compound & symmetry & case & functional & remark & defect formation enthalpy ΔH$_f$ [eV] \\
\hline
tetragonal AlInCu$_2$Se$_4$ & I$\bar{4}$ & Al$_\text{i}^{0}$ defect, 32-atom cell, from the pure elements & optB88-vdW & doubtful: it includes the strain energy of another functional's geometry & 2.61 \\
cubic Au (gold) & Im$\bar{3}$m & H$_\text{i}^{0}$ defect, 32-atom cell, from the pure elements & MACE-MPA-0 (machine-learned potential) & - & 0.69 \\
orthorhombic ruthenium diboride & - & V$_\text{B}^{0}$ defect, 24-atom cell, Ru-rich & DFT (PBEsol) & - & 0.81 \\
H4NF & P63mc & neutral H vacancy (site 2 of 2), 36-atom cell, from the pure elements & PBE+D3(BJ) & doubtful: it includes the strain energy of another functional's geometry & 3.24 \\
Pb2SnS3 & P-3m1 & neutral Sn-on-S antisite (next to 6 Pb), 24-atom cell, from the pure elements & DFT (PBE) & - & 2.96 \\
hexagonal NbMoS$_4$ & P$\bar{6}$m2 & Mo$_\text{i}^{0}$ defect, 24-atom cell, from the pure elements & r2SCAN meta-GGA & doubtful: it includes the strain energy of another functional's geometry & -0.15 \\
NaLiTaNbO6 & R3 & neutral Ta vacancy, 40-atom cell, from the pure elements & DFT (PBE) & doubtful: it includes the strain energy of another functional's geometry & 16.58 \\
cubic NiSe$_2$ (nickel diselenide) & Pa$\bar{3}$ & Ni$_\text{Se}^{0}$ defect, 24-atom cell, Ni-rich & DFT (PBEsol) & - & 1.14 \\
trigonal SnSi$_2$Ge$_3$ & P3m1 & V$_\text{Ge}^{0}$ defect (next to 1 Si and 3 Sn), 24-atom cell, from the pure elements & DFT (PBE) & doubtful: it includes the strain energy of another functional's geometry & 0.67 \\
tetragonal ZrHf$_3$N$_4$ & I4/mmm & C$_\text{i}^{0}$ defect, 32-atom cell, from the pure elements & DFT (PBE) & - & 4.26 \\
tetragonal MnLiAs & P4/nmm & C$_\text{i}^{0}$ defect, 24-atom cell, from the pure elements & r2SCAN meta-GGA & doubtful: it includes the strain energy of another functional's geometry & 2.49 \\
Ga2PSb & R3m & neutral Sb interstitial, 28-atom cell, from the pure elements & DFT (PBE) & - & 2.79 \\
tetragonal CoMnNa$_2$As$_2$ & P$\bar{4}$m2 & V$_\text{Mn}^{0}$ defect, 24-atom cell, from the pure elements & DFT (PBEsol) & doubtful & 0.39 \\
WSSe & P-3m1 & neutral W vacancy, 24-atom cell, from the pure elements & DFT (PBEsol) & doubtful: it includes the strain energy of another functional's geometry & 5.42 \\
tetragonal Al$_4$P$_3$As & I$\bar{4}$2m & O$_\text{i}^{0}$ defect, under -0.5% of biaxial strain in the (001) plane, 40-atom cell, from the pure elements & r2SCAN+rVV10 & doubtful: it includes the strain energy of another functional's geometry & -2.08 \\
tetragonal Zn$_2$MgO$_3$ & I$\bar{4}$m2 & Mg$_\text{Zn}^{0}$ defect, under -2.4% of biaxial strain in the (001) plane, 30-atom cell, from the pure elements & SevenNet-l3i5 (machine-learned potential) & - & -2.35 \\